Computed values

## CaCu2Zn2 (space group I4/mmm), Ga substituting for Zn, 1 in 10
WC results
remark: doubtful: it includes the strain energy of another functional's geometry
substitution energy: -0.38 eV

## Hf10Ge7 (space group P-31m), neutral Hf vacancy (site 3 of 3), 34-atom cell, Ge-rich
HSE06 results
remark: doubtful: it includes the strain energy of another functional's geometry
defect formation energy: 1.91 eV

## Sc8MnFeAl6 (space group I4/mmm)
PBEsol+DMFT results
theoretical band gap: 0.00 eV

## Mg2Pb2SnS5 (space group R-3m), (11-20) surface, 3.9 Å film
r²SCAN results
ionization potential: 5.41 eV

## Sc3Pd2In3 (space group P-62m)
r²SCAN results
density of states within about 0.4 eV of the Fermi level: 0.549 states/eV per atom

## La3Fe2B2N3 (space group I4/mmm), (100) surface plane, film thickness 3.6 Å
PBEsol+SOC results
net moment: 0.47 μB per atom

## CdZn2SSe2 (space group I-4m2), (100) surface plane, film thickness 8.0 Å
r²SCAN results
ionization potential: 5.88 eV

## NiTe (space group I4/m)
PET-OMat-S (machine-learned potential) results
energy of formation: -0.18 eV per atom
expt.: NiTe (hexagonal, P63/mmc): formation enthalpy -35.6 kJ/mol, or -0.184 eV/atom (298 K)

## Nb4VMn5 (space group P4/mmm), (110) surface plane, film thickness 8.5 Å
PBEsol results
remark: doubtful
work function: 4.58 eV

## Ti5Ru6Zn (space group Immm), neutral Zn-on-Ru antisite defect (next to 6 Ru, 6 Ti and 2 Zn), pure-element reservoirs, 24-atom supercell
r2SCAN+SOC results
remark: doubtful: it includes the strain energy of another functional's geometry
defect formation energy: 0.86 eV

## SrCrMn2F8 (space group Cmmm)
HSE06 results
remark: not the ground state
theoretical band gap: 2.92 eV

## Cu2Ni5 (space group C2/m)
LDA results
density of states within about 0.4 eV of the Fermi level: 1.492 states/eV per atom
spin polarisation near the Fermi level: -41.97 %
largest spin moment on one atom: 0.464 μB

## Sr3Cu2In4 (space group C2/m), (110) surface plane, film thickness 12.9 Å
PBEsol results
remark: doubtful: the cells may differ in a second way, such as a distortion that only some of them made, so their differences needn't come from the stated change
surface energy: 0.79 J/m²

## Mg4SeO3 (space group Pm-3m)
PBEsol results
theoretical band gap: 3.12 eV

## Ca3TaN3 (space group Cmcm), neutral Ca vacancy (4-fold site), 28 atoms per supercell
DD-r2SCANH+SOC results
theoretical widest gap near the Fermi level: 1.146 eV
theoretical gap between filled and empty levels: 1.146 eV

## Pu2TaRh9 (space group P-3m1), (0001) surface plane, film thickness 20.4 Å
LDA results
work function: 4.30 eV